{"compound": "As5Ga3In5Sb3", "space_group": "R3m, #160", "system": "(0001)-plane biaxial strain: -1.2%", "method": "PBEsol", "energy relative to the unstrained cell [meV/atom]": 2.855, "mean in-plane stress, positive in tension [GPa]": -1.300}